Simulation summary

LDA gives ordered In0.5Ga0.5Se (space group R3m, rhombohedral) a shear modulus (Hill average) of 19.17 GPa, a Young's modulus (Hill average) of 48.36 GPa, an elastic constant C11 of 82.08 GPa, an elastic constant C12 of 25.77 GPa and an elastic constant C13 of 16.83 GPa.
GGA-PBEsol predicts that N3NbTiZr (space group Imm2, orthorhombic) has a lattice constant a of 3.089 Å, a lattice constant b of 4.392 Å, a lattice constant c of 9.333 Å, a density of 7.187 g/cm³, a mean distance to the nearest neighbour of 2.156 Å and a shortest distance between two atoms of 2.109 Å.
GGA-PBEsol predicts that the (010) surface of TiO2 (space group Pnma) (5.7 Å film) has an electron affinity of 4.52 eV. In the lab, TiO2 (phase not stated) shows an electron affinity of 3.9 eV.
r2SCAN+rVV10 predicts that a neutral fluorine vacancy defect (v_F) in alpha-PbO2-type F2Zn (24-atom cell, F-rich) (remark: doubtful: it includes the strain energy of another functional's geometry) has a formation energy of 5.88 eV.